Simulation summary

ClF3 on dried a-SiO2, free OH density 1.4 × 10¹⁴ cm⁻², with strained, exposed Si, coverage 0.69 per nm², intact by r2SCAN+rVV10 (remark: one small patch, and a learned potential made the glass; the surface is metastable, as it has a lower form; at best metastable, as a reacted form is lower in r2SCAN+rVV10) => smallest H-acceptor separation among surface-donated O-H···F hydrogen bonds 1.84 Å, largest change in Cl–F bond distance upon adsorption 0.052 Å